{"compound": "second transition state in the aqueous cleavage of the Si-P bond of SiH2(OH)-PH2 (a cluster model of phosphorus-doped silicon) by HF2⁻", "system": "3 further explicit waters, etchant at 1 mol/L, associative path; at this point: Si-P breaks and H transfer", "method": "ωB97M-V/SMD//B3LYP-D4", "Si(central)–P(leaving) Wiberg index": 0.53, "IAO net charge q(Si) of the central atom [e]": 1.25, "IAO atomic charge on the departing P atom [e]": -0.20}